Computed values

reaction 2 Ni(dmap)2(g) + 2 SiHCl3(g) → Ni2Si(s) + 4 CH3N(CH3)CH2C(CH3)O(g) + SiCl4(g) + 2 H2(g) + 2 HCl(g), dmap: 1-dimethylamino-2-propoxide / ωB97M-V with measured sublimation enthalpies and rev-vdW-DF2's formation energy of the solid (remark: this method missed its lab check) / reaction enthalpy ΔH at T = 298 K: 1.21 eV
cubic GaAs, $\mathrm{C_{Ga}}$, N$_{defect}$ = 1e20 cm^-3, charge state -1, free-carrier scattering omitted / HSE06 (partly with r²SCAN force constants) + T-matrix and Boltzmann transport (remark: the same calculation in r2SCAN missed its lab check on dopants that give free carriers; the defect's scattering is probably a little low; from a small supercell, whose images affect the defect strongly; the force constants are rough) / lattice contribution to thermal conductivity at room temperature including boundary scattering with L$_b$ = 20 nm: 5.55 W/m-K / lattice contribution to thermal conductivity at room temperature including boundary scattering with L$_b$ = 100 nm: 10.0 W/m-K / lattice contribution to thermal conductivity at room temperature including boundary scattering with L$_b$ = 1000 nm: 15.8 W/m-K
bare GaN (10-10) substrate, surface Ga atom (bonded to 3 N, and to O of the adsorbate; 0.1 Å below the adsorbate-free surface's top heavy atom) beside reacted MoO2Cl2 (split into ClMoO2 (on Ga and N) and Cl (on Ga)), surface coverage 1.01 nm⁻² / PBEsol ΔSCF on r²SCAN+rVV10 geometries (remark: its lab check passed, but had no case like this; its calibration, in a metal, may not carry over; other products may be lower) / E$_B$(Ga 2p3/2) (adsorbate-free surface E$_{vac}$ = 0, calibrated to one experimental line): 1121.72 eV
a layer of atomic H on the W(110) surface, 15.8 H atoms/nm² / rev-vdW-DF2 (remark: this method missed its lab check on pure metals) / mean adsorption energy per H atom (H taken from gaseous ½ H2, negative if exothermic): -0.64 eV
elementary step H$_2$O(ad) → OH(ad) + H(ad) on acac-modified Ru(10-15) (ligand density 1.8 nm⁻²), 1.69 nm² cell, acac: acetylacetonate / harmonic transition-state theory on r²SCAN+rVV10//rev-vdW-DF2 (remark: the same calculation in rev-vdW-DF2 missed its lab check on clean surfaces' barriers; the barrier may be far too high, as the path may not begin at the reactant's lowest pose) / log₁₀ of the forward rate constant k$_f$ (s⁻¹) at 200 °C: 2.5 / log₁₀ of the forward rate constant k$_f$ (s⁻¹) at 300 °C: 4.4 / log₁₀ of the forward rate constant k$_f$ (s⁻¹) at 400 °C: 5.8 / base-10 logarithm of the per-site reverse rate constant in s⁻¹ at 300 °C and unit coverages: -1.6
clean InN (10-10), neutral O atom on N's site, surface supercell of 1.61 nm² / r²SCAN+rVV10 / average oxygen–host bond length in the first atomic layer of the surface: 2.11 Å / avg. O-host bond length (O in atomic layer 2): 2.21 Å / avg. O-host bond length (O in atomic layer 3): 2.24 Å / mean length of the O atom's bonds to the host (in the fourth atomic layer): 2.22 Å / average bond length between an O atom in the sixth atomic layer and its host neighbors: 2.23 Å
clean Si(001)-2×1, with its top three layers of Ge, reaction SiH2Cl2(g) → SiHCl2* + H* (dissociative adsorption) at the two atoms of one dimer (bare Ge and bare Ge), 2.36 nm² cell / rev-vdW-DF2//r²SCAN+rVV10 (remark: not checked against measurements) / adsorption energy of the reactant before it reacts (negative values mean binding): -0.37 eV / reaction energy ΔE, separated reactants → product: -1.31 eV
the gas-phase ion-pair formation e⁻ + RuHF2 → RuF2⁺ + H⁻ + e⁻ / r²SCAN-D4//ωB97X-D3(BJ) (remark: not checked against measurements) / thermochemical onset at 0 K: 12.01 eV
a free-standing (001) film of 8 cation layers cut from monoclinic (P21/c) Hf0.5Zr0.5O2, Hf and Zr in alternate planes, bare / LDA on r²SCAN+rVV10 geometries (remark: not checked against measurements) / surface energy γ (mean of both faces): 1.91 J/m² / excess energy over the monoclinic bulk crystal (space group P21/c): 396.3 meV per cation / bulk energy of the parent phase with respect to monoclinic P21/c bulk: 0.3 meV per cation / abs(E$_{vac}$(top face) − E$_{vac}$(bottom face)): 0.15 eV
gaseous BH2(NHMe), name: (methylamino)borane / ωB97M-V//ωB97X-D3(BJ) / ΔE$_{relax}$ (cation, neutral geometry → cation geometry): -0.44 eV
O vacancy near the interface between monoclinic HfO$_2$(001) and amorphous SiO$_2$, HfO$_2$ on top, 2.2 Å into the amorphous SiO2 from interface 1, total charge 0, reaction: Si-Si + H2O → Si-OH + H-Si / HSE06 + transition-state theory with a kT/h prefactor (remark: one path at one site in one model; a route with other bond changes is lower; an end point may not be fully relaxed; not checked against measurements) / lg(k$_f$/s⁻¹), ZPE-corrected, at 125 °C: -5.5 / lg(k$_f$/s⁻¹), ZPE-corrected, at 400 °C: 2.3 / log10(k$_{rev}$/s⁻¹) with zero-point energy correction at 125 °C: -18.3 / log10(k$_{rev}$/s⁻¹) with zero-point energy correction at 400 °C: -5.3
the gas-phase dissociative ionization e⁻ + EtCOOH → C2H5⁺ + HOCO + 2 e⁻, parent molecule: propionic acid / r²SCAN-D4//ωB97X-D3(BJ) / thermochemical onset at 0 K: 11.98 eV
Mo_i in Si-rich a-SiN:H with 13 at.% H, total charge +2, E$_F$ halfway between the band edges, sample mean over cells with the metal at each cell's lowest-energy site / r²SCAN+rVV10 on r²SCAN geometries (remark: not checked against measurements; the glass is a bond-switching model) / insertion energy relative to bulk Mo: 3.65 eV / solution energy (atomic Mo reference): -2.34 eV
clean molybdenum (110) surface, reaction HfCpCl3 → C5H4Cl3Hf* + H* (by C-H scission; HfCpCl3 = trichloro(cyclopentadienyl)hafnium), supercell area of 1.12 nm² / optB88-vdW//r²SCAN+rVV10 (remark: r2SCAN+rVV10 missed its lab check on barriers; a lower path may exist; other bonds change too; the adsorbed molecule has a nearly broken bond) / reaction barrier from the adsorbed state: 0.50 eV
isolated neutral Zr–Cd diatomic system, lowest electronic state found, relative to the separated-atom limit / scalar-relativistic MP2 (remark: not checked against measurements) / two-body interaction energy at 1 Å separation: 214.8 eV / two-body interaction energy at 1.1 Å separation: 138.7 eV / two-body interaction energy at 1.2 Å separation: 91.61 eV / two-body interaction energy at 1.3 Å separation: 61.48 eV / two-body interaction energy at 1.4 Å separation: 41.78 eV / two-body interaction energy at 1.5 Å separation: 28.72 eV
reaction Si3H8* + I* → SiH3SiH2SiH2* + HI* on Si-terminated ZrSi2(021) (axes c < a < b) / harmonic transition-state theory on RPBE//rev-vdW-DF2 (remark: a pose with a barely broken bond is lower; the barrier may be too low, as DFT didn't follow the whole path) / 200 °C forward rate constant per site at unit coverages, log10(k/s⁻¹): -3.4 / 300 °C forward rate constant per site at unit coverages, log10(k/s⁻¹): -0.6 / 400 °C forward rate constant per site at unit coverages, log10(k/s⁻¹): 1.4
Hf(NMe2)4 adsorbed on fluorinated monoclinic ZrO2(-111), with 18.0 F per nm², coverage 0.75 × 10¹⁴ cm⁻², molecular state / r²SCAN+rVV10 (remark: the surface is metastable, as it has a lower form; a bond of the surface opens) / shortest N(adsorbate)-Zr(surface) bond length: 2.22 Å / shortest Hf(adsorbate)-F(surface) bond length: 2.22 Å / largest Δd(Hf-N) on adsorption: 0.349 Å / largest Δd(C-N) on adsorption: 0.034 Å / largest Δd(C-H) on adsorption: -0.014 Å
Y-doped 180° (110) domain wall (Y on the Hf site) in the polar orthorhombic Pca2_1 phase of Hf$_{0.5}$Zr$_{0.5}$O$_2$, with the tetragonal pattern reversed and the polar layers in register, cations ordered in planes that alternate along c, charge -1, defect at (0.5, 0.5, 0) of the non-polar parent's cell, one defect per 74 Å² of wall, wall moving with oxygen crossing the cation plane / HSE06 on r²SCAN+rVV10 geometries (remark: not checked against measurements; depends on the cell's width; uncorrected for its images' field, which can attract the wall) / ΔE‡ of the domain-wall step through the defect, easier direction: 0.253 eV / barrier to the wall stepping through the defect in the less favourable direction: 0.403 eV / overall migration barrier of the domain wall past the defect in the easier direction: 0.392 eV / E$_a$ for domain-wall motion past the defect (overall, hard direction): 0.411 eV
clean cobalt (0001) surface, tetrakis(dimethylamido)hafnium adsorbed on a full inhibitor layer of acetylacetone (enol) (bound by Hacac → C5H7O2* + ½ H2; 2.7 per nm²), supercell area of 1.47 nm² / r²SCAN+rVV10 (remark: not checked against measurements) / non-dissociative adsorption energy (negative if bound): -0.75 eV
non-crystalline Y$_2$Si$_2$O$_7$, reaction Y-O + H2O → Y-OH + H-O of one molecule with one Y-O bond, reaction at one typical 2.19 Å bond, where the attacked Y has 7 O ligands and the departing O binds 1 Si and 2 Y at 108° and 141° to that bond / transition-state theory on r²SCAN+rVV10 (remark: not checked against measurements; a learned potential made the glass; other bonds change too; may be several orders of magnitude too high; the search is unsure in glasses with a metal; the attacked bond doesn't fully break; no tunnelling or back reaction) / log10 of the first-order rate constant in s⁻¹ at 25 °C for a molecule adjacent to the bond: 8.6 / lg r at 25 °C (reaction frequency r per bond in s⁻¹, gas uptake equilibrated at 1 bar): -5.8
α-AlF$_3$(01-12) carrying one AlF$_3$ adspecies, ligand transfer F* + SiCl4 → Cl* + SiFCl3, which hands Cl to the added Al atom (originally bonded to 5 F), cell area 1.92 nm² / transition-state theory on rev-vdW-DF2//r²SCAN+rVV10 (remark: r2SCAN+rVV10 missed its lab check on barriers; a higher saddle may lie on the way; the barrier may be largely the molecule's release from another site; the products lie above the transition state) / log10 of the rate of passing over the activation barrier in s⁻¹ per available site, gas reactant at 1 Torr, 150 °C: -7.3 / log10 of the rate of passing over the activation barrier in s⁻¹ per available site, gas reactant at 1 Torr, 250 °C: -5.6 / log10 of the rate of passing over the activation barrier in s⁻¹ per available site, gas reactant at 1 Torr, 350 °C: -4.4 / log10 k$_{ads}$→TS (s⁻¹) at 150 °C, adsorbed state as reactant: -1.3 / log10 k$_{ads}$→TS (s⁻¹) at 250 °C, adsorbed state as reactant: 1.4 / log10 k$_{ads}$→TS (s⁻¹) at 350 °C, adsorbed state as reactant: 3.3
bare monoclinic HfO2(-111), C atom (in C5H7O2; bonded to H and 2 C) of reacted acetylacetone (enol) (split into C5H7O2 (on Hf) and H (on O)), coverage 0.76 per nm² / HSE06 ΔSCF on r²SCAN+rVV10 geometries (remark: not checked against measurements; other products may be lower) / C 1s CLS vs. gaseous acetylacetone (C site bonded to H and 2 C): -0.60 eV
amorphous InGaZnO$_4$ quenched at 3 K/ps, H atom (of a hydroxyl; nearest O at 0.973 and 2.37 Å; its O has Zn at 2.05 Å (which has 5 O), Zn at 2.08 Å (5 O), In at 2.34 Å (5 O)) at interstitial H (charge +1; as a hydroxyl; nearest metals Zn at 2.5 Å, Zn at 2.6 Å, In at 2.7 Å, Zn at 2.9 Å and Zn at 3.0 Å) / r2SCAN (remark: such values missed their lab check, which had only other elements; a learned potential made the glass) / ²H quadrupole coupling C_Q (eQV_zz/h): 0.282 MHz / asymmetry η$_Q$ of the quadrupole coupling tensor: 0.04
gas-phase dissociation GeMe2Cl → GeMeCl + CH3 / ωB97M-V//ωB97X-D3(BJ) (remark: not checked against measurements) / bond dissociation energy at 0 K: 1.66 eV